Crystal; Space group; Functional; E_f [eV per atom]
Al3Au2CuMg3; #189; r²SCAN; -0.39
BeNa2K2P2; #166; r²SCAN; -0.48
MgPbCaCl6; #174; r2SCAN+rVV10; -2.04
AuAt2Cl; #8; r2SCAN+rVV10; -0.11
HgLi2GeSe4; #7; r²SCAN; -0.76
Li4Fe3O7; C2; r2SCAN+U; -1.84
BiSn2S2Br3; Cmc21; r2SCAN+rVV10; -0.67
CoO2; #115; r2SCAN+U+rVV10; -0.51
WMoPt2; Pmm2; r²SCAN; -0.30
NaNiO; I4/mmm; r²SCAN; -1.00
TiBe; Pm-3m; r2SCAN+rVV10; -0.16
TaCuLi2Se4; #23; vdW-DF-cx; -0.77
CrTi2B6; #191; r²SCAN; -0.85
Sr2MnCrO6; I4/mmm; r2SCAN+U; -2.58
BaCaPb; Pnma; GGA-PBE; -0.60
AuLiF4; #12; r²SCAN; -1.88
LaNaSb; #129; r²SCAN; -0.94
Be2K3P2F; #139; r2SCAN+rVV10; -1.11
CdPbPo2; R-3m; r2SCAN+rVV10; -0.28
SrBaOI2; #46; r2SCAN+rVV10; -2.46
Ni2CuCsS4; #65; r²SCAN; -0.65
ZrTiCo4; R-3m; r²SCAN; -0.21
VNb4Eu5O20; #88; r²SCAN; -3.11
CaYRh; Pnma; r²SCAN; -0.53